First-principles data

vdW-DF-cx run on Li₂PbPBi (#99) finished: volume = 24 Å³ per atom
PBE+D3(BJ) run on Bi2TeSe (P3m1), +1% biaxial strain in the (0001) plane finished: volume = 32 Å³ per atom
PBE run on AsAl2BN4 (Pm) finished: volume = 10 Å³ per atom
PET-OMat-S (machine-learned potential) run on TiSiO₄ (#65), (001)-plane biaxial strain: -0.5% finished: volume = 9 Å³ per atom